Zr4NiGe (I422) by MACE-MPA-0 (machine-learned potential) → K0 111 GPa
HfZr2N (C2), +1% uniaxial strain along [100] by MACE-MPA-0 (machine-learned potential) → ΔE vs. the undeformed cell 0.905 meV atom⁻¹, stress along the uniaxial loading direction (positive for tension) 1.621 GPa
PrFeSi (P4/nmm) by SevenNet-0 (machine-learned potential) → formation energy from the elements -0.61 eV/atom
Li2BiSbSe4 (P2/m) by SevenNet-0 (machine-learned potential) → atomic volume 24.1 Å³/atom